First-principles data

Ba2IrO6Sr [C2/m], (010) surface by DFT (r2SCAN) (remark: on (010), next to Ba, O and Sr) → barrier to splitting adsorbed H2 in r2SCAN 0.22 eV, barrier to splitting gaseous H2 in r2SCAN 0.056 eV, energy of H2's fragments side by side in r2SCAN -0.91 eV, transition-state energy for splitting H2 in r2SCAN 0.06 eV
Cu9Sn4Sr [I4/mcm], (001) surface by DFT (r2SCAN) (remark: on (001), next to Cu) → barrier to splitting adsorbed H2 in r2SCAN 0.80 eV, barrier to splitting gaseous H2 in r2SCAN 0.715 eV, transition-state energy for splitting H2 in r2SCAN 0.72 eV
AlCuS4Zn2 [I-42m], (101) surface by DFT (r2SCAN) (remark: on (101), next to S and Zn) → barrier to splitting adsorbed H2 in r2SCAN 0.45 eV, barrier to splitting gaseous H2 in r2SCAN 0.34 eV, transition-state energy for splitting H2 in r2SCAN 0.34 eV
SiTeY2 [R-3m], (10-14) surface by DFT (r2SCAN) (remark: on (10−14), next to Si and Y) → barrier to splitting adsorbed H2 in r2SCAN 0.64 eV, barrier to splitting gaseous H2 in r2SCAN 0.466 eV, energy of H2's fragments side by side in r2SCAN 0.36 eV, transition-state energy for splitting H2 in r2SCAN 0.47 eV
Cu9Si4Sr [I4/mcm], (001) surface by DFT (r2SCAN) (remark: on (001), next to Cu) → barrier to splitting adsorbed H2 in r2SCAN 0.56 eV, barrier to splitting gaseous H2 in r2SCAN 0.477 eV, transition-state energy for splitting H2 in r2SCAN 0.48 eV
BaIn6Sn [P4/mmm], (100) surface by DFT (r2SCAN) (remark: on the BaIn2Sn side of (100), next to Ba and In) → barrier to splitting adsorbed H2 in r2SCAN 0.99 eV, barrier to splitting gaseous H2 in r2SCAN 0.908 eV, energy of H2's fragments side by side in r2SCAN 0.52 eV, transition-state energy for splitting H2 in r2SCAN 0.91 eV
FeCo2B [Pnma], (110) surface by DFT (r2SCAN) (remark: on (110), next to Co) → barrier to splitting adsorbed H2 in r2SCAN 0.19 eV, transition-state energy for splitting H2 in r2SCAN -0.11 eV
orthorhombic CuLa2O4, (010) surface by DFT (r2SCAN) (remark: on (010), next to La and O) → barrier to splitting adsorbed H2 in r2SCAN 0.12 eV, transition-state energy for splitting H2 in r2SCAN -0.05 eV, energy of H2's fragments side by side in r2SCAN -0.33 eV
Ga3Mg9Sr [C2/m], (010) surface by DFT (r2SCAN) (remark: on the SrMgGa side of (010), next to Mg and Sr) → barrier to splitting adsorbed H2 in r2SCAN 0.50 eV, barrier to splitting gaseous H2 in r2SCAN 0.423 eV, energy of H2's fragments side by side in r2SCAN -0.79 eV, transition-state energy for splitting H2 in r2SCAN 0.42 eV
AlN2Zr3 [P6_3/mmc], (10-10) surface by DFT (r2SCAN) (remark: on (10−10), next to Zr) → barrier to splitting adsorbed H2 in r2SCAN 0.06 eV, transition-state energy for splitting H2 in r2SCAN -0.22 eV
Ba2Mg15Al2 [R-3m], (10-11) surface by DFT (r2SCAN) (remark: on (10−11), next to Ba and Mg) → barrier to splitting adsorbed H2 in r2SCAN 0.50 eV, barrier to splitting gaseous H2 in r2SCAN 0.435 eV, energy of H2's fragments side by side in r2SCAN -0.67 eV, transition-state energy for splitting H2 in r2SCAN 0.43 eV
Te4V5 [C2/m], (20-1) surface by DFT (r2SCAN) (remark: on (20−1), next to V) → barrier to splitting adsorbed H2 in r2SCAN 1.98 eV, barrier to splitting gaseous H2 in r2SCAN 1.72 eV, energy of H2's fragments side by side in r2SCAN 1.61 eV, transition-state energy for splitting H2 in r2SCAN 1.72 eV